Simulation summary

r²SCAN+rVV10 predicts that monoclinic U2LiNa3Se6 [C2/m] has an energy above hull of 3 meV/atom.
r2SCAN predicts that K$_2$N$_2$F [C2/m, #12] has an energy above hull of 34 meV/atom, a cohesive energy of 3.70 eV/atom and a density of 2.23 g/cm³.
r2SCAN predicts that Y$_4$C$_2$Sb [Cmcm, #63] has an energy above hull of 7 meV/atom, a cohesive energy of 5.61 eV/atom, a states at Fermi level of 0.07 per eV per atom, an unenhanced Sommerfeld coefficient of 1.12 mJ/(mol K²), a density of 5.48 g/cm³ and a formation energy with spin-orbit coupling of -0.720 eV/atom.
r²SCAN+U predicts that Ba$_3$Cr$_2$PuO$_9$ [P$\bar{3}$m1, #164] has an energy above hull of 44 meV/atom.